| compound | case | theory | remark | result |
|---|---|---|---|---|
| M-phase (P21/c) ZrO2 (110) film with 8 layers of metal ions and vacuum on both sides | at -1.5% biaxial strain, bare | HSE06 on r2SCAN+rVV10 geometries | not checked against measurements | surface energy (mean of both faces, relative to the equally strained crystal) 1.42 J/m^2; formation energy from unstrained monoclinic (P21/c) bulk 434.7 meV per cation; relative energy of the identically strained bulk counterpart (unstrained monoclinic P21/c bulk taken as zero) 19.4 meV per cation; magnitude of the vacuum potential step across the slab 0.00 eV |
| Pca2_1 Hf0.5Zr0.5O2 (010) slab in vacuum (6 cation layers) | polar axis c, Hf and Zr in alternate planes, with 1 × (O added as a peroxide) on each face per 27 Å² cell | PBEsol on r2SCAN+rVV10 geometries | not checked against measurements | surface energy (mean of both faces, relative to the crystal and free O2 at 0 K) 1.86 J/m^2; energy measured from the monoclinic (P21/c) bulk and a reservoir of free O2 at 0 K 569.6 meV per cation; total energy of the corresponding bulk phase relative to the bulk m-phase (P21/c) 55.2 meV per cation; reaction energy per O added to the bare film as a peroxide from O2 (negative if favourable) 0.094 eV; magnitude of the vacuum potential step across the slab 0.09 eV |
| Pca2_1 HfO2 (101) slab in vacuum (8 cation layers) | polar axis c, with 1 × (OH⁻ added on the positive face and H⁺ added on the negative face) per 36 Å² cell | one-shot HSE06 on r2SCAN+rVV10 orbitals and geometries | not checked against measurements | surface energy (mean of both faces, relative to the crystal and free H2O at 0 K) 1.25 J/m^2; energy measured from the monoclinic (P21/c) bulk and a reservoir of free H2O at 0 K 427.3 meV per cation; total energy of the corresponding bulk phase relative to the bulk m-phase (P21/c) 71.9 meV per cation; total-energy change per pair of compensating surface charges, relative to the bare film, with H2O consumed (negative if favored) -3.087 eV |